DFT results

Compound  Space group  System  Method  Remark  Result
Ga<sub>2</sub>SbZr<sub>5</sub>  Fmmm  neutral Ga<sub>i</sub>, supercell of 32 atoms  r²SCAN  -  electronic DOS in a window of about ±0.4 eV centered on the Fermi energy 0.900 states/eV per atom
GaPt<sub>6</sub>Ta  P4/mmm  Hf<sub>Ta</sub>, 1-in-4 replacement  optB88-vdW  -  electronic DOS in a window of about ±0.4 eV centered on the Fermi energy 0.332 states/eV per atom
Al<sub>2</sub>CrIr  Fm-3m  -  PBEsol  -  electronic DOS in a window of about ±0.4 eV centered on the Fermi energy 0.695 states/eV per atom; spin polarization around the Fermi energy -67.52 %; largest local spin magnetic moment μ<sub>spin</sub> 2.622 Bohr magnetons
BaInO<sub>3</sub>  Pm-3m  Al<sub>In</sub>, 1-in-7 replacement  r²SCAN+SOC  -  electronic DOS in a window of about ±0.4 eV centered on the Fermi energy 0.863 states/eV per atom
ScY<sub>2</sub>Zn  P4mm  neutral Zn<sub>i</sub>, supercell of 32 atoms  PBEsol  -  electronic DOS in a window of about ±0.4 eV centered on the Fermi energy 1.196 states/eV per atom
Ga<sub>2</sub>YZn<sub>2</sub>  Fmmm  -  AM05  -  electronic DOS in a window of about ±0.4 eV centered on the Fermi energy 0.256 states/eV per atom
CrFe<sub>4</sub>Ir<sub>4</sub>  I4/mmm  -  r²SCAN  doubtful  electronic DOS in a window of about ±0.4 eV centered on the Fermi energy 0.811 states/eV per atom; spin polarization around the Fermi energy -13.34 %; Voigt–Reuss–Hill shear modulus 91.77 GPa; Hill-averaged Young's modulus 242.0 GPa; single-crystal elastic constant C11 330.3 GPa; single-crystal elastic constant C12 185.8 GPa
IrZn<sub>15</sub>  P-6m2  Ag<sub>Zn</sub> (site 1 of 5), 1-in-45 replacement  PBEsol  -  electronic DOS in a window of about ±0.4 eV centered on the Fermi energy 0.243 states/eV per atom
Au<sub>6</sub>BiSn<sub>3</sub>  Cmc2<sub>1</sub>  -  HLE17  -  electronic DOS in a window of about ±0.4 eV centered on the Fermi energy 0.345 states/eV per atom
NiPtSi  P4/nmm  Ge<sub>Si</sub>, 1-in-8 replacement  r²SCAN  -  electronic DOS in a window of about ±0.4 eV centered on the Fermi energy 0.170 states/eV per atom
Ge<sub>2</sub>Sn  Cm  -  PBEsol  doubtful: the average over energy may be far from the value at the Fermi level itself, and can even change the other way  electronic DOS in a window of about ±0.4 eV centered on the Fermi energy 0.139 states/eV per atom
FeHf<sub>2</sub>Ir  P4/mmm  Cr<sub>Fe</sub>, 1-in-8 replacement  PBEsol  -  electronic DOS in a window of about ±0.4 eV centered on the Fermi energy 0.638 states/eV per atom; spin polarization around the Fermi energy 25.53 %; total spin moment m<sub>s</sub> of the cell 3.771 Bohr magnetons; largest local spin magnetic moment μ<sub>spin</sub> 1.005 Bohr magnetons